Calculations on CaO₃SrV (P2/m) (1 + 1 superlattice) with MACE-MPA-0 (machine-learned potential) (remark: not the ground state) yield a compression modulus of 119 GPa.

Calculations on Ag₃Ti (Pmmn) with PET-MAD-S 1.6 (machine-learned potential) yield a compression modulus of 116 GPa.

Calculations on copper indium selenide (CuInSe₂) (P-4m2) with PBEsol+D3(BJ) yield a compression modulus of 70 GPa. As measured, CuInSe2 (chalcopyrite, I-42d) has a bulk modulus of 53.6 GPa.

With PET-OMat-S (machine-learned potential), we obtain for Mn2Fe4SnSi (P4/mmm) (1 + 1 superlattice) a compression modulus of 169 GPa.

With PET-OMat-S (machine-learned potential), we obtain for Co₄CuW (F-43m) a compression modulus of 211 GPa.

With MACE-MPA-0 (machine-learned potential), we obtain for AsHSr (R3m) a compression modulus of 41 GPa.

Calculations on As₂Au₃CsKRb (R3m) (1 + 1 superlattice) with PET-OMAD-S+D3(BJ) (machine-learned potential) yield a compression modulus of 32 GPa.

With Stillinger-Weber (force field), we obtain for tiemannite (mercuric selenide) a compression modulus of 52 GPa. Experiment gives HgSe (F-43m) a bulk modulus of 53.8 GPa.

Calculations on ordered Cr₄In₀.₅Ga₀.₅ (P4/m) (1 + 1 superlattice) with PET-OMat-S (machine-learned potential) (remark: not the ground state) yield a compression modulus of 190 GPa.

With PET-OMat-S (machine-learned potential), we obtain for Co₄Ni₆PdPt (P3m1) (1 + 1 superlattice) a compression modulus of 190 GPa.

With PBEsol, we obtain for B₂CoPd (Pmc2₁) (1 + 1 superlattice) a compression modulus of 261 GPa.

Calculations on Au₂MnRhS₄ (P2) (1 + 1 superlattice) with MACE-MPA-0 (machine-learned potential) yield a compression modulus of 63 GPa.

Calculations on AgPtCu2 (P2/m) (1 + 1 superlattice) with PET-OMat-S (machine-learned potential) yield a compression modulus of 149 GPa.

Calculations on RbCsKCu3P2 (R-3m) (2 + 2 superlattice) with PET-OMat-S+D3(BJ) (machine-learned potential) yield a compression modulus of 27 GPa.

With MACE-MPA-0 (machine-learned potential), we obtain for CrWMn2O8 (Amm2) (1 + 1 superlattice) a compression modulus of 44 GPa.

Calculations on FeNi₄ (I4/m) with MACE-MPA-0 (machine-learned potential) yield a compression modulus of 202 GPa.